Computed values

GaAl3BP5 (R3m), +1% biaxial strain in the (10-10) plane by DFT (PBEsol) -> orientationally averaged effective hole mass (harmonic average) 0.304 mₑ, strain energy 2.191 meV per atom, mean in-plane stress (negative in compression) 1.895 GPa
GaNb3N (Cmcm) by r2SCAN+SOC -> average DOS within approximately ±0.2 eV of the Fermi level 0.464 states/eV per atom